Simulation summary

formula, space group, case, theory, remark, result
intermediate state in In-N bond cleavage by HBr(aq) in InN modeled as the cluster In(OH)2(H2O)-NH2, -, "3 further explicit waters, etchant at 1 mol/L, its parts already together, a path on which the metal first binds the new group; at this point: with the bond whole and a new group other than water on the metal", ωB97M-V/SMD//B3LYP-D4, -, Wiberg index of the scissile In–N bond to the leaving group 0.32
interstitial H near the interface of Al2O3 on Ge(001), -, "2.2 Å into the amorphous Al2O3 from interface 2, the lower (001) face of Ge against Al2O3, bonded to 1 O at charge +1, bonded to 1 O at charge -1, Fermi level at the VBM of Ge, against H2 molecules", r2SCAN meta-GGA, "one site in one model; the H stays a proton, with its electrons on the stack's own atoms; not checked against measurements", formation energy (q = 0) 0.06 eV; formation energy (q = -1) 0.05 eV
aqueous etch step in which OH⁻ breaks the Si-O bond of the Ti-silicate cluster SiF3-OTi(OH)3, -, "3 further explicit waters, etchant at 1 mol/L, associative path", ωB97M-V/SMD//B3LYP-D4, "this method missed its lab check; the metal has fewer neighbors than in many solids, so may react far more easily than its film; the metal may hold too few waters; forms with a further bridge, which can be much lower, were left out", ΔG‡ component at 25 °C from the electronic energy in vacuum 141.2 kJ mol⁻¹; implicit solvation term in ΔG‡ (25 °C) -91.8 kJ mol⁻¹; ZPE part of the Gibbs barrier (25 °C) -0.4 kJ mol⁻¹; thermal enthalpy contribution to the Gibbs free energy of activation at 25 °C -0.7 kJ mol⁻¹; −TΔS‡ at 25 °C 2.8 kJ mol⁻¹
rock salt GaN with P on 2.08% of the anion sites, -, "stress-free, Ga48PN47 cell", DFT (PBEsol), not checked against measurements, unit-cell parameter a 4.243 Å
uncovered (110) face of molybdenum, -, "band of the Al-C stretch of CH3 bonded to Al and Mo (mixed with the Mo-C stretch of CH3 bonded to Al and Mo; one mode per cell) at the reacting site after the step AlHMe2 → AlMe2* + H*, 1.1 nm² cell", rev-vdW-DF2, not checked against measurements; the product may have lower forms, IR intensity per cell with the field normal to the surface 2.7 km/mol
an intermediate of the gas-phase ligand exchange BBr3 + BCl3 → BBr2Cl + BBrCl2, -, "singlet, with both the old and the new bonds", r²SCAN-D4//ωB97X-D3(BJ), not checked against measurements, 298 K enthalpy referenced to the isolated reactants 60.7 kJ mol⁻¹
β-Si3N4, P63/m, "O_N-Si_N pair, charge -1, spin 1/2, on the N site with 3 Si at a mean 1.74 Å and the N site with 3 Si at a mean 1.74 Å, about C1 symmetry, nucleus: Si with 1 O at 1.66 Å, 2 N at 1.73 to 1.75 Å and 1 Si at 2.17 Å, 3.22 Å from the atom with the most spin", DD-PBE0 on HSE06 geometries, -, spin-up minus spin-down electron count in the atom's Voronoi cell 0.017 electrons
ScAl7N8, Cm, "Ag_i, an ordered alloy", DD-RSH-CAM, a lower state may be missing; not converged with the cell's size; less sure for a partly filled d or f shell; this method missed its lab check, (+1/−1) defect level above the top of the valence band 5.14 eV; (+1/−1) defect level below the bottom of the conduction band 0.87 eV